PET-OMat-S (machine-learned potential) gives a (11-20)-oriented surface of hexagonal intermetallic Ba4IrCuZn2 in P-6m2, hexagonal (11.1 Å film) a surface energy of 0.38 J/m2.

GW (G₀W₀@PBEsol) predicts that a Sb(P) center in orthorhombic GaAl5PAs5 in Pmm2, orthorhombic (1 in 4) has a theoretical widest gap near the Fermi level of 1.584 eV and a theoretical gap between filled and empty levels of 1.584 eV.

HSE06 predicts that a neutral Te-on-Zn antisite (site 6 of 6) in MgZn6Te7 in R3m (42-atom cell) has a theoretical widest gap near the Fermi level of 1.378 eV and a theoretical gap between filled and empty levels of 1.378 eV.

PET-OMat-S (machine-learned potential) gives a neutral In(Au) center in hexagonal intermetallic Pd2Au3AgIn3 in P-62m, hexagonal (27-atom cell, from the pure elements) a formation energy of 0.01 eV.